Relaxed structures from a DFT study of the gas-phase protolysis TaH(NH2)2Cp2 + NH3 → Ta(NH2)3Cp2 + H2

They can include metastable forms and fragments. Learned potentials proposed many of the starting structures.

A free molecule (10 C, 16 H, 3 N and 1 Ta atoms, singlet), relaxed in ωB97X-D3(BJ):
30
pbc="F F F"
Ta 0.384 0.666 -0.017
C -2.457 -1.956 -0.511
H -3.38 -2.332 -0.064
C -1.196 -2.087 0.005
H -0.932 -2.609 0.927
C -0.247 -1.371 -0.855
H 0.725 -1.832 -1.074
C -1.06 -0.895 -1.989
H -0.668 -0.376 -2.865
C -2.374 -1.207 -1.748
H -3.224 -0.941 -2.383
C 1.493 -0.928 1.601
H 1.491 -2 1.414
C 2.454 -0.005 1.136
H 3.336 -0.241 0.543
C 2.069 1.298 1.562
H 2.595 2.226 1.344
C 0.86 1.169 2.293
H 0.284 1.986 2.724
C 0.5 -0.205 2.3
H -0.398 -0.63 2.746
N -0.082 2.355 -0.993
H -0.905 2.903 -0.795
H 0.513 2.796 -1.678
N -1.519 0.941 0.597
H -2.245 1.06 -0.098
H -1.925 0.53 1.423
N 1.766 0.655 -1.527
H 2.644 0.159 -1.542
H 1.499 0.871 -2.477

The reactants' complex (10 C, 18 H, 3 N and 1 Ta atoms, singlet), relaxed in ωB97X-D3(BJ):
32
pbc="F F F"
Ta 0.433 0.782 -0.151
C 0.427 -0.242 2.1
H -0.444 -0.823 2.397
C 1.579 -0.754 1.448
H 1.748 -1.789 1.16
C 2.462 0.324 1.222
H 3.432 0.259 0.734
C 1.862 1.506 1.72
H 2.288 2.506 1.669
C 0.607 1.15 2.278
H -0.108 1.833 2.734
C -0.954 -1.282 -2.125
H -0.733 -0.724 -3.036
C -0.024 -1.435 -1.006
H 1.039 -1.597 -1.226
C -0.71 -2.338 -0.079
H -0.287 -2.757 0.836
C -1.982 -2.579 -0.546
H -2.744 -3.188 -0.051
C -2.136 -1.913 -1.825
H -3.038 -1.925 -2.441
H -0.364 1.185 -1.673
N -0.165 2.723 0.047
H 0.092 3.356 0.788
H -0.618 3.228 -0.697
N 1.95 0.907 -1.464
H 1.767 1.118 -2.432
H 2.933 0.74 -1.327
N -1.819 0.458 0.231
H -2.066 -0.526 0.355
H -2.255 0.769 -0.629
H -2.172 1.027 0.991
